{"formula": "ilmenite NiTiO3", "sg": "R-3", "experimental value": "ordered moment 2.3 μB (for Ni, neutron diffraction)", "xc": "vdW-DF-cx", "remark": "not the ground state", "largest spin moment on one atom [μB]": 1.529}
{"formula": "AlAgS2O8", "sg": "#12", "xc": "DFT-HSE06", "computed band gap [eV]": 5.5}